compound	space group	case	method	result
O4 Pt1 Ti1	Cmmm	temperature: 300, mass of: Pt, mass: 47.9	Boltzmann equation in r2SCAN+U, with Pt's mass set to 47.9	relative coherence contribution to the lattice thermal conductivity at 300 K (BTE, r2SCAN+U, mass of one element modified) 1.49 %; four-phonon scattering fraction for heat-carrying phonons at 300 K (BTE, r2SCAN+U, one element's mass changed) 8.3 %; κ-weighted median phonon MFP at 300 K with mass substitution on one element (Boltzmann transport, r2SCAN with Hubbard U) 40.1 nm; κ_lat(300 K) along the a axis from the BTE with r2SCAN+U force constants and mass substitution on one element 19.62 W m⁻¹ K⁻¹; b-axis κ_L at 300 K (r2SCAN+U, phonon BTE, one element's mass altered) 18.41 W m⁻¹ K⁻¹; c-axis lattice thermal conductivity at 300 K from the Boltzmann transport equation in r2SCAN+U with the atomic mass of one element modified 43.50 W m⁻¹ K⁻¹
As4 Ga2 Si1 Zn1	I-42m	-	r²SCAN	shear modulus μ 48 GPa; elastic modulus 119 GPa
Nb3MoO8	Cm	-	r2SCAN+U	magnetization M 0.0 μB/atom
Bi1 Te2 Tl1	R3m	temperature: 300, bands: hse06, carriers: electrons, doping: 19	strained cells' levels (r2SCAN, without spin-orbit coupling)	electron deformation potential 2.1 eV